{"compound": "Zr4HfN5", "space_group": "I4/mmm, tetragonal", "system": "+2.25% (110) biaxial strain", "method": "PET-OMat-S (machine-learned potential)", "elastic strain energy [meV/atom]": 19.17, "half-trace of the in-plane stress tensor (compression negative) [GPa]": 10.75}
{"compound": "Hf2SrBaO6", "space_group": "Fm-3m, cubic", "method": "SevenNet-l3i5 (machine-learned potential)", "modulus of rigidity (Hill average) [GPa]": 97.89, "modulus of elasticity (Hill average) [GPa]": 244.2, "single-crystal elastic constant C11 [GPa]": 322.5, "single-crystal elastic constant C12 [GPa]": 80.02, "single-crystal elastic constant C44 [GPa]": 84.81, "isotropic Poisson ratio (VRH)": 0.247}
{"compound": "In3Ni8Ag", "space_group": "R3m, rhombohedral", "system": "+1.5% (10-10) biaxial strain", "method": "GGA-PBEsol", "average DOS within approximately ±0.4 eV of the Fermi level [states/eV per atom]": 1.112, "elastic strain energy [meV/atom]": 3.503, "half-trace of the in-plane stress tensor (compression negative) [GPa]": 2.835}
{"compound": "Zr2HfC2", "space_group": "Immm, orthorhombic", "method": "GAM", "mean atomic volume [Å³/atom]": 15.2}
{"compound": "FeNi4In5", "space_group": "P4/mmm", "method": "SevenNet-l3i5 (machine-learned potential)", "mean atomic volume [Å³/atom]": 15.7}
{"compound": "Tl3PoF", "space_group": "Pm-3m, cubic", "method": "mBEEF", "formation enthalpy [eV/atom]": -0.81}
{"compound": "Y2ScInN4", "space_group": "Pmm2", "method": "HSEsol", "theoretical smallest valence-to-conduction band gap at the same k-point [eV]": 1.765}
{"compound": "Sn3Ge12Si", "space_group": "R3m, rhombohedral", "system": "+1.6% (0001) biaxial strain", "method": "r²SCAN", "remark": "doubtful", "elastic strain energy [meV/atom]": 5.636}
{"compound": "CuMn2Ge", "space_group": "P4/mmm, tetragonal", "system": "↑↑ spin arrangement", "method": "GGA-PBEsol", "total magnetic moment per atom [Bohr magnetons per atom]": 1.25}
{"compound": "Al3Cu2", "space_group": "P-3m1, trigonal", "method": "SCAN", "average DOS within approximately ±0.2 eV of the Fermi level [states/eV per atom]": 0.236}
{"compound": "KIrSe2", "space_group": "R-3m", "system": "on the lattice of KIrS2", "method": "DFT-LDA", "average electron effective mass [m_e]": 0.28}
{"compound": "Rh6NdGe4", "space_group": "P-6m2, hexagonal", "system": "at 12 GPa", "method": "GGA-PBEsol", "remark": "4f levels left out", "theoretical energy gap [eV]": 0.00}
{"compound": "LiAg2TaSe4", "space_group": "C2", "method": "GGA-PBEsol", "total-energy difference E − E(ordered P-42m) [meV/atom]": 177.5}
{"compound": "Sc2MgGeO6", "space_group": "R3, rhombohedral", "method": "MACE-MPA-0 (machine-learned potential)", "compression modulus [GPa]": 154}
{"compound": "Ir2FeHf3", "space_group": "P4/mmm, tetragonal", "system": "+1.2% (001) biaxial strain", "method": "PBEsol+DMFT", "largest long-lived d-shell local moment in the paramagnetic state [Bohr magnetons]": 0.969, "largest instantaneous d-shell magnetic moment [Bohr magnetons]": 1.867, "mass enhancement m*/m": 1.906}
{"compound": "WTa2Hf3N6", "space_group": "P3m1, trigonal", "system": "-1.5% strain applied along the [11-20] axis", "method": "r²SCAN", "average DOS within approximately ±0.4 eV of the Fermi level [states/eV per atom]": 0.298, "elastic strain energy [meV/atom]": 3.707, "uniaxial stress (tension positive) [GPa]": -7.374}